According to HSE06 ΔSCF on r2SCAN+rVV10 geometries, a surface Ga atom (bonded to 4 O, and to Cl of the adsorbate; 2.0 Å below the adsorbate-free surface's top heavy atom) beside reacted SiCl4 (split into Cl3Si (on O) and Cl (on Ga)) on a-InGaZnO<sub>4</sub> with OH coverage of 6.9 nm⁻² (coverage = 0.86/nm2) (remark: its lab check passed, but had no case like this; one small patch, and a learned potential made the glass; the surface is metastable, as it has a lower form; other products may be lower) has a XPS chemical shift of Ga 2p3/2 from the substrate component of 0.26 eV.
According to r2SCAN ΔSCF on r2SCAN+rVV10 geometries, a Ga atom (bonded to 3 C, and to N of the surface) of intact adsorbed GaMe3 on AlN(0001) with NH<sub>2</sub> (θ = 3/4) and NH<sub>3</sub> (θ = 1/4) coadsorbed on separate top-layer Al atoms (coverage = 1.00/nm2) (remark: not checked against measurements; the slab has an unscreened polarization field) has a XPS shift ΔE<sub>B</sub> of Ga 2p3/2 relative to Ga with 3 C neighbours in trimethylgallium vapour of -2.72 eV, an initial-state part of the Ga 2p3/2 shift (relative to Ga bonded to 3 C in gaseous GaMe3) of -1.43 eV and a final-state (screening) part of the Ga 2p3/2 shift (relative to Ga bonded to 3 C in gaseous GaMe3) of -1.29 eV.
According to RPBE ΔSCF on r2SCAN+rVV10 geometries, a Ga atom (bonded to 3 C, and to 2 Ni of the surface) of intact adsorbed GaMe3 on pristine NiSi(010) in the Pnma setting with b as the smallest lattice parameter (coverage = 0.89/nm2) (remark: not checked against measurements; the thin slab distorts; the surface is metastable, as it has a lower form; at best metastable, as a reacted form is lower) has a core-level Ga 2p3/2 binding-energy shift (relative to Ga bonded to 3 C in gaseous GaMe3, after adding the adsorbate-free surface's work function) of -2.32 eV.
According to PBEsol ΔSCF on r2SCAN+rVV10 geometries, a Ga atom (in C2H6Ga; bonded to 2 C, and to Ge of the surface) of reacted GaMe3 (split into C2H6Ga (on Ge) and CH3 (on Si)) on dimerized (100) surface of Si<sub>0.5</sub>Ge<sub>0.5</sub> with (2×1) periodicity and one hydrogen atom adsorbed on each dimer atom (coverage = 0.82/nm2) (remark: not checked against measurements; one random arrangement of the alloy; other products may be lower) has a XPS shift ΔE<sub>B</sub> of Ga 2p3/2 relative to Ga with 3 C neighbours in trimethylgallium vapour of -1.20 eV.